At the GGA-PBEsol level, ZrGa2 in Cmmm shows an electrical resistivity of a square nanowire 8 nm wide at 300 K of 29.6 μΩ cm.

At the GGA-PBEsol level, LiLaSb2 in I4/mmm shows an electrical resistivity of a square nanowire 8 nm wide at 300 K of 51.6 μΩ cm.

At the GGA-PBEsol level, Hf3InB in Pm-3m shows an electrical resistivity of a square nanowire 8 nm wide at 300 K of 70.0 μΩ cm.

According to GGA-PBEsol, YNiCu4 in P-6m2 has an electrical resistivity of a square nanowire 8 nm wide at 300 K of 16.1 μΩ cm.

According to GGA-PBEsol, HP-LaPdSn has an electrical resistivity of a square nanowire 8 nm wide at 300 K of 38.1 μΩ cm.

According to GGA-PBEsol, HfSiAs in P4/nmm has an electrical resistivity of a square nanowire 8 nm wide at 300 K of 27.9 μΩ cm.

At the GGA-PBEsol level, Li2PdGe2 in I41/amd shows an electrical resistivity of a square nanowire 8 nm wide at 300 K of 25.9 μΩ cm.

According to GGA-PBEsol, BaZnSn3 in I4mm has an electrical resistivity of a square nanowire 8 nm wide at 300 K of 23.8 μΩ cm.